Calculated properties

[SevenNet-l3i5 (machine-learned potential)] LaLuCN2O2 (space group P3m1): ΔHf = -2.18 eV per atom
[MACE-MPA-0 (machine-learned potential)] Zr4SnC2Se (space group P-6m2): ΔHf = -1.01 eV per atom
[MS0] CaTiSb2 (calcium titanium antimonide) (space group R3m): ΔHf = -0.65 eV per atom
[LDA] Sr2Zn intermetallic (space group I4/mmm): ΔHf = -0.12 eV per atom
[LDA] Ag4Al (space group Immm): ΔHf = -0.07 eV per atom
[LDA] RbLaPbF6 (rubidium lanthanum lead fluoride) (space group P3) (remark: doubtful: it includes the strain energy of another functional's geometry): ΔHf = -3.45 eV per atom
[r²SCAN] La3Y3Hg3Mg2Al (space group Imm2): ΔHf = -0.39 eV per atom
[LDA] ScRuSi (space group P-62m) (remark: doubtful: it includes the strain energy of another functional's geometry): ΔHf = -0.96 eV per atom
[LDA] BaSr2MgO (space group P4/mmm): ΔHf = -1.22 eV per atom
[PET-OMAD-S (machine-learned potential)] Ag2AlBTeSe3 (space group P1): ΔHf = -0.23 eV per atom
[GGA-PBEsol] Cs2TiF6 (cesium titanium fluoride) (space group Fm-3m): ΔHf = -3.30 eV per atom
[GGA-PBEsol] AgCs2GaF6 (silver cesium gallium fluoride) (space group P-3m1): ΔHf = -2.41 eV per atom
[LDA] FeCoNi2 intermetallic (space group P4/mmm): ΔHf = -0.04 eV per atom
[GGA-PBEsol] KLiSe (potassium lithium selenide) (space group P-6m2): ΔHf = -1.14 eV per atom
[r²SCAN] MgPt2Ga (space group I4/mmm): ΔHf = -0.80 eV per atom
[optB88-vdW] InGeSb2 (space group R-3m): ΔHf = 0.08 eV per atom